Simulation summary

Mo4Mn2Zn3C3 (C2/c, no. 15)
functional: r2SCAN
ΔH_f: -0.03 eV per atom

triiron nitride (C222_1, no. 20)
functional: r2SCAN
CIE 1976 lightness: 79
a* value: -1
colour coordinate b*: 4
metric chroma C*_ab: 4

K2TlPdF6 (C2/m)
functional: r2SCAN
energy separation to the next valence band of the same spin: 0.99 eV

Tl2SrI8 (C2/m, no. 12)
functional: r2SCAN+rVV10
Tl 6s PDOS per atom integrated over occupied states: 1.3
occupied Tl 6s band center relative to the valence band maximum: -6.21 eV
Tl 6p PDOS per atom integrated over occupied states: 1.6
I 5p PDOS per atom integrated over occupied states: 5.3
occupied I 5p band center relative to the valence band maximum: -1.38 eV

AuO (P2_1/c, no. 14)
functional: r2SCAN+rVV10
effective mass of electrons: 2.80 m0

Nb6RuAu (Pm-3, no. 200)
functional: r2SCAN
absorptive part of the interband relative permittivity at 3 eV: 19
absorptive part of the interband relative permittivity at 5 eV: 11

MoPt9Cu2 (P4/mmm, no. 123)
functional: r2SCAN
remark: metallic, and in good metals electrons carry most of the heat
Pugh's ratio B/G: 2.85
longitudinal sound velocity: 4.50 km s⁻¹
shear wave velocity: 2.20 km s⁻¹
average sound speed v_avg: 2.47 km s⁻¹
Debye characteristic temperature: 300 K
glass limit of κ_lat: 0.83 W m⁻¹ K⁻¹

yttrium chromate(V) (I4_122, no. 98)
functional: r2SCAN+U
n-type DOS effective mass: 5.9 m0
effective density of states in the conduction band at 300 K: 3.6e+20 cm⁻³
splitting between the lowest CB and the next like-spin CB: 0.26 eV
energy separation to the opposite-spin conduction band minimum: 0.65 eV
valence-band hole effective mass: 5.7 m0
hole DOS effective mass: 8.5 m0

Mg2Pd2Ga (C2/c)
functional: r2SCAN
average volume per atom: 17.2 Å3/atom

Li6B4O9 (P2_1/c, no. 14)
functional: r2SCAN
nearest-neighbour B–O distance: 1.33 Å
nearest-neighbour Li–O distance: 1.88 Å

Sc4BiSb3 (I4/mmm, no. 139)
functional: r2SCAN+rVV10
CIE 1976 lightness: 73
a* value: 1
colour coordinate b*: 0.00
metric chroma C*_ab: 1

BaCa2(AsO4)2 (R-3, no. 148)
functional: r2SCAN
incompressibility: 88 GPa

Sr2Ag4AuZn3 (P-4m2, no. 115)
functional: r2SCAN
average volume per atom: 22.1 Å3/atom

Ba2HgCdPb2 (P3m1, no. 156)
functional: r2SCAN
Fermi-level density of states g(E_F) in the presence of SOC: 0.07 per eV per atom

SrAu2ZnGe (Imm2, no. 44)
functional: r2SCAN
Ge 4p PDOS per atom integrated over occupied states: 3.7
Ge 4p-band center vs. E_F (occupied states): -3.05 eV

Co(SO4)2 (C2/m, no. 12)
functional: r2SCAN+U+rVV10 shifted to the HSE06 gap
RI (long-wavelength limit): 2.19
electronic contribution to the dielectric constant: 4.79
optical constant n at 589 nm: 2.74
optical birefringence (λ → ∞): 0.850
birefringence Δn at 589 nm: 1.885
absorption threshold for vertical transitions at α = 1 μm⁻¹: 2.44 eV

La10Sn3As3 (P-62m, no. 189)
functional: r2SCAN
remark: metallic, and in good metals electrons carry most of the heat
Pugh's ratio B/G: 1.97
longitudinal sound velocity: 3.78 km s⁻¹
shear wave velocity: 2.08 km s⁻¹
average sound speed v_avg: 2.32 km s⁻¹
Debye characteristic temperature: 218 K
glass limit of κ_lat: 0.44 W m⁻¹ K⁻¹

BaZnAm2S5 (I4/mcm, no. 140)
functional: r2SCAN
Am magnetic moment: 5.88 μ_B

V6PtSb (Pm-3, no. 200)
functional: r2SCAN
V 3d PDOS at E_F (states/eV/V atom): 1.10
Pt 5d PDOS at E_F (states/eV/Pt atom): 0.34
Sb 5s PDOS at E_F (states/eV/Sb atom): 0.016
Sb 5p PDOS at E_F (states/eV/Sb atom): 0.14

HfZr3V8 (R3m)
functional: r2SCAN
mean atoms-in-molecules (AIM) charge on Hf: 0.91 e
mean atoms-in-molecules (AIM) charge on Zr: 1.00 e
mean atoms-in-molecules (AIM) charge on V: -0.49 e

BiCrSe2 (R-3m)
functional: r2SCAN+rVV10
free-carrier plasma frequency: 4.47 eV
square root of the mean-square Fermi velocity: 11.4 ×10⁵ m/s
ρ_0 × λ: 28.1 ×10⁻¹⁶ Ω m²
ω_p,min: 0.93 eV
maximum Drude plasma frequency: 5.44 eV
ρλ along the most favorable axis: 19.1 ×10⁻¹⁶ Ω m²

tribarium diantimonide (P-3m1, no. 164)
functional: r2SCAN+rVV10
n-type DOS effective mass: 0.61 m0
effective density of states in the conduction band at 300 K: 1.2e+19 cm⁻³
energy separation between the two lowest conduction bands: 1.26 eV
valence-band hole effective mass: 0.37 m0
hole DOS effective mass: 0.45 m0
N_v at 300 K: 7.6e+18 cm⁻³

CrMn4Co3 (P4/mmm)
functional: r2SCAN
magnetization: 1.59 T
DOS spin polarization at E_F: 84 %

Li3Mn4PaO12 (Im-3, no. 204)
functional: HSE06
computed lowest direct bandgap: 2.28 eV
computed electronic band gap E_g with SOC included: 2.12 eV